With r2SCAN+rVV10, we obtain for TlTbSe2 in R-3m a hole effective mass in the ab plane of 0.43 m_e and a hole mass parallel to the c-axis of 0.16 m_e. With r2SCAN, we obtain for 121Sb Mössbauer spectroscopy of triclinic KSbIF$_3$ in P$\bar{1}$, #2 a Sb isomer shift relative to InSb of -5.84 mm/s, an e²qQ for Sb of 12.50 mm/s, an EFG V$_{zz}$ (Sb) of -28.5 ×10²¹ V/m² and an asymmetry parameter of the electric field gradient at Sb of 0.35. Calculations on tetragonal LiCmTiO$_4$ in P4/nmm, #129 with r2SCAN yield a total magnetization of 0.00 μB per formula unit. With r2SCAN, we obtain for orthorhombic IrFe$_5$ in Cmmm, #65 a net magnetization of 2.30 T and a spin polarisation at the Fermi level of -40 %.